compound & case & functional & remark & 200 °C forward rate constant, log10(k/s⁻¹) & 300 °C forward rate constant, log10(k/s⁻¹) & 400 °C forward rate constant, log10(k/s⁻¹) & log10 of the backward rate constant in site⁻¹ s⁻¹ at 300 °C and unit coverages \\
\hline
C2(ads) → 2 C(ads) on Co(0001) & - & harmonic transition-state theory on rev-vdW-DF2 & this method missed its lab check on barriers & -2.0 & 0.7 & 2.5 & 3.2 \\
formation of Rh(acac)* and CH$_3$C(O)CHC(CH$_2$)O* from the adsorbed acetylacetonato complex Rh(CH$_3$C(O)CHC(CH$_2$)O)(acac) on Rh(111) & acac: acetylacetonate & harmonic transition-state theory on optB88-vdW//rev-vdW-DF2 & the same calculation in rev-vdW-DF2 missed its lab check on barriers; DFT didn't follow the whole path & 0.6 & 2.9 & 4.6 & 8.3 \\
the reaction CH3C(O)NC* → CH2C(O)NC* + H* on Ni(111) & - & harmonic transition-state theory on r2SCAN+rVV10//rev-vdW-DF2 & the same calculation in rev-vdW-DF2 missed its lab check on barriers & 0.0 & 2.1 & 3.5 & 6.8 \\
CH$_3$NH* dissociation to CH$_2$NH* + H* at the (110) surface of molybdenum & - & harmonic transition-state theory on RPBE//rev-vdW-DF2 & - & 6.2 & 7.4 & 8.2 & 3.3 \\